## CsMoAsO6 [P43]
r²SCAN results
net spin moment: 0.00 μ_B/atom

## KLi3TiSe4 [P-43m]
r²SCAN+rVV10 results
net spin moment: 0.00 μ_B/atom

## Tc2Th [Fd-3m]
r²SCAN results
net spin moment: 0.38 μ_B/atom

## Ba2SrSn2O7 [I4/mmm]
r²SCAN results
net spin moment: 0.00 μ_B/atom

## AgAl7Cd [P-3m1]
PBEsol results
net spin moment: 0.00 μ_B/atom

## Cu3PRb [P4/nmm]
r²SCAN+rVV10 results
net spin moment: 0.00 μ_B/atom

## Cl3NbS [Cm]
r²SCAN+D4 results
net spin moment: 0.00 μ_B/atom

## AlInPt [P4/mmm]
r²SCAN results
net spin moment: 0.00 μ_B/atom

## Ac3B2La3N7 [Cm]
r²SCAN+rVV10 results
net spin moment: 0.00 μ_B/atom

## As2O2S [Pmn2_1]
r²SCAN+rVV10 results
net spin moment: 0.00 μ_B/atom

## K3Ag2Cl5 [Imm2]
r²SCAN+rVV10 results
net spin moment: 0.00 μ_B/atom

## BiMnNa [P4/nmm]
r²SCAN+rVV10 results
net spin moment: 0.00 μ_B/atom

## L21 InNi2Sc
PBEsol results
net spin moment: 0.00 μ_B/atom

## AgCuI2 [P-4m2]
r²SCAN results
net spin moment: 0.00 μ_B/atom

## AgBO4Ti [P6_3]
r²SCAN results
net spin moment: 0.00 μ_B/atom

## O5Rb2Th2 [C2/m]
PBE results
net spin moment: 0.00 μ_B/atom

## Bi2PbTe2 [P-3m1]
r²SCAN+rVV10 results
net spin moment: 0.00 μ_B/atom

## half-Heusler LiAlSn [F-43m]
r²SCAN results
net spin moment: 0.00 μ_B/atom

## Li2CN2 [I4/mmm]
rev-vdW-DF2 results
net spin moment: 0.00 μ_B/atom

## Ge3Te2Br2 [R-3m]
r²SCAN+rVV10 results
net spin moment: 0.00 μ_B/atom

## MgSbSe2I [C2/m]
r²SCAN+rVV10 results
net spin moment: 0.00 μ_B/atom

## Dy2OSe2 [Pnma]
r²SCAN results
remark: 4f moments left out
net spin moment: 0.00 μ_B/atom

## ReTi3W [R3m]
r²SCAN results
net spin moment: 0.07 μ_B/atom

## CsNbTaTe4 [Pmm2]
vdW-DF3-opt2 results
net spin moment: 0.00 μ_B/atom